SG4 predicts that Hf<sub>2</sub>Nb<sub>2</sub>CN<sub>2</sub> (Imm2) has an atomic volume of 12.6 Å^3/atom. LDA gives intermetallic MgRh<sub>5</sub> (P-62m) an atomic volume of 13.6 Å^3/atom. HSE06 predicts that Ni2Al (Cmc21) (at 2.5 GPa) has an electronic DOS in a window of about ±0.2 eV centered on the Fermi energy of 0.389 states/eV per atom. B1WC gives SnHgTeSe (Cm) a calculated minimum direct band gap of 1.467 eV.